Computed values

[GGA-PBEsol] CaCoN [P42/mmc]: maximum local moment m_max = 0.82 μB, saturation magnetic polarisation Js = 0.00 T, absolute value of the spin polarization at EF = 0.0 %, energy change from FM to the most stable non-FM ordering = -37 meV per magnetic atom
[GGA-PBE] K3Eu2TaO6 [C2/m]: maximum local moment m_max = 6.57 μB, saturation magnetic polarisation Js = 0.83 T, energy change from FM to the most stable non-FM ordering = 3 meV per magnetic atom